{"formula": "rhombohedral NaBi2TaO6", "sg": "R3, no. 146", "case": "molybdenum incorporated on the tantalum sublattice (Mo_Ta), 1 in 4", "xc": "PBEsol", "substitution energy [eV]": 3.74}
{"formula": "Al6N2P3As", "sg": "Cm", "case": "Pb substituting for Al (site 6 of 6), 1 in 18", "xc": "HSE06", "substitution energy [eV]": 3.71}
{"formula": "trigonal Ca3Ag3As2Sb", "sg": "P31m, no. 157", "case": "gold incorporated on the silver sublattice (Au_Ag), 1 in 18", "xc": "r²SCAN", "substitution energy [eV]": -0.13}
{"formula": "tetragonal NaMgSb", "sg": "P4/nmm, no. 129", "case": "calcium incorporated on the magnesium sublattice (Ca_Mg), 1 in 16", "xc": "r2SCAN+SOC", "remark": "doubtful: it includes the strain energy of another functional's geometry", "substitution energy [eV]": -0.41}
{"formula": "tetragonal SrPt2GaAl", "sg": "I-4m2, no. 119", "case": "gold incorporated on the platinum sublattice (Au_Pt), 1 in 10", "xc": "PET-OMat-S (machine-learned potential)", "substitution energy [eV]": 0.73}
{"formula": "Bi2O2Te", "sg": "I4/mmm", "case": "Lu substituting for Bi, 1 in 10", "xc": "r²SCAN", "substitution energy [eV]": -5.41}
{"formula": "B2 PdAl", "case": "molybdenum incorporated on the palladium sublattice (Mo_Pd), 1 in 16", "xc": "HSE06", "remark": "doubtful", "substitution energy [eV]": 1.88}
{"formula": "tetragonal In4Sb3Se", "sg": "I-42m, no. 121", "case": "tungsten incorporated on the antimony sublattice (W_Sb) (site 2 of 2), 1 in 12", "xc": "PBEsol", "substitution energy [eV]": 5.00}
{"formula": "rhombohedral NiTe", "sg": "R3m, no. 160", "case": "sulfur incorporated on the tellurium sublattice (S_Te), 1 in 15", "xc": "HSE06", "substitution energy [eV]": 0.18}
{"formula": "Ag2SnSe2Te", "sg": "Cm", "case": "Bi substituting for Te, 1 in 6", "xc": "PBEsol", "substitution energy [eV]": 0.68}
{"formula": "Y2NiAl4Si2", "sg": "C2/m", "case": "Pd substituting for Ni, 1 in 4", "xc": "PBEsol", "substitution energy [eV]": -0.25}
{"formula": "CuAl2-type Ta2Ni", "sg": "I4/mcm", "case": "Ru substituting for Ni, 1 in 8", "xc": "r2SCAN+rVV10", "substitution energy [eV]": 0.24}
{"formula": "rhombohedral Sr2MgRhO6", "sg": "R-3, no. 148", "case": "sodium incorporated on the strontium sublattice (Na_Sr), 1 in 6", "xc": "MS0", "remark": "not the ground state; doubtful: it includes the strain energy of another functional's geometry", "substitution energy [eV]": 3.64}
{"formula": "rhombohedral Sc2AsTe", "sg": "R-3m, no. 166", "case": "selenium incorporated on the tellurium sublattice (Se_Te), 1 in 7", "xc": "r2SCAN+SOC", "remark": "doubtful: it includes the strain energy of another functional's geometry", "substitution energy [eV]": -0.84}
{"formula": "orthorhombic Nb5Si3", "sg": "Fmmm, no. 69", "case": "manganese incorporated on the silicon sublattice (Mn_Si) (site 2 of 3), 1 in 12", "xc": "MACE-MPA-0 (machine-learned potential)", "substitution energy [eV]": 2.04}
{"formula": "trigonal ScNi2B", "sg": "P3_212, no. 153", "case": "platinum incorporated on the nickel sublattice (Pt_Ni), 1 in 18", "xc": "r2SCAN+rVV10", "substitution energy [eV]": -0.82}
{"formula": "tetragonal Cu2ZnAlSe4", "sg": "I-42m, no. 121", "case": "cadmium incorporated on the aluminum sublattice (Cd_Al), 1 in 4", "xc": "r2SCAN+SOC", "substitution energy [eV]": 1.64}
{"formula": "HP-clinoenstatite MgSiO3", "case": "chromium incorporated on the silicon sublattice (Cr_Si), 1 in 8", "xc": "r2SCAN+rVV10", "remark": "doubtful: it includes the strain energy of another functional's geometry", "substitution energy [eV]": 3.40}
{"formula": "hexagonal BaHf3N4", "sg": "P6_3/mmc, no. 194", "case": "zirconium incorporated on the hafnium sublattice (Zr_Hf) (site 2 of 2), 1 in 18", "xc": "PBEsol", "substitution energy [eV]": 0.01}
{"formula": "trigonal TiPt3S8", "sg": "P-3m1, no. 164", "case": "bismuth incorporated on the platinum sublattice (Bi_Pt) (site 1 of 2), 1 in 12", "xc": "PET-OMat-S+D3(BJ) (machine-learned potential)", "remark": "doubtful: it relaxed to a cell whose proportions differ from the given one's by over 8%", "substitution energy [eV]": 1.68}
{"formula": "tetragonal Y2RuIr3Si4", "sg": "P-4m2, no. 115", "case": "germanium incorporated on the silicon sublattice (Ge_Si) (site 2 of 3), 1 in 16", "xc": "r²SCAN", "substitution energy [eV]": 0.69}
{"formula": "tetragonal Ru6IrAg", "sg": "P4/mmm, no. 123", "case": "copper incorporated on the silver sublattice (Cu_Ag), 1 in 4", "xc": "HSE06", "substitution energy [eV]": -0.97}
{"formula": "orthorhombic GeSi2", "sg": "Pmna, no. 53", "case": "cobalt incorporated on the silicon sublattice (Co_Si) (next to 4 Si), 1 in 16", "xc": "PET-OMat-S (machine-learned potential)", "substitution energy [eV]": 1.77}
{"formula": "In3AlAs2Sb2", "sg": "Cm", "case": "Ge substituting for Sb (site 1 of 4), 1 in 8", "xc": "rev-vdW-DF2", "remark": "doubtful: it includes the strain energy of another functional's geometry", "substitution energy [eV]": 0.62}
{"formula": "trigonal CdHg2Zn3S6", "sg": "P3m1, no. 156", "case": "gallium incorporated on the zinc sublattice (Ga_Zn) (site 2 of 3), 1 in 9", "xc": "PET-OMat-S (machine-learned potential)", "substitution energy [eV]": 0.74}
{"formula": "trigonal ZrNbTe4", "sg": "P-3m1, no. 164", "case": "vanadium incorporated on the niobium sublattice, 1 in 4", "xc": "PET-OMat-S (machine-learned potential)", "remark": "doubtful: it includes the strain energy of another functional's geometry", "substitution energy [eV]": 0.41}
{"formula": "rhombohedral Ag5In", "sg": "R32, no. 155", "case": "cadmium incorporated on the indium sublattice (Cd_In), 1 in 4", "xc": "TM", "remark": "doubtful: it includes the strain energy of another functional's geometry", "substitution energy [eV]": 0.10}
{"formula": "Ti10Si7", "sg": "P-31m", "case": "As substituting for Si (12-fold site), 1 in 14", "xc": "PET-MAD-S 1.6 (machine-learned potential)", "substitution energy [eV]": -0.63}
{"formula": "cubic Pt6CuSb", "sg": "Fm-3m, no. 225", "case": "indium incorporated on the antimony sublattice (In_Sb), 1 in 4", "xc": "HSE06", "remark": "doubtful", "substitution energy [eV]": -0.57}
{"formula": "CuAlSSe", "sg": "Cc", "case": "As substituting for S, 1 in 10", "xc": "r²SCAN", "substitution energy [eV]": 2.16}
{"formula": "rock-salt NbC", "sg": "Fm-3m, no. 225", "case": "cerium incorporated on the niobium sublattice (Ce_Nb), 1 in 16", "xc": "mBEEF", "remark": "doubtful: it includes the strain energy of another functional's geometry", "substitution energy [eV]": 1.66}
{"formula": "NbS2Br2", "case": "tellurium incorporated on the bromine sublattice (Te_Br) in a sheet, 1 in 12", "xc": "MACE-MPA-0 (machine-learned potential)", "substitution energy [eV]": 1.53}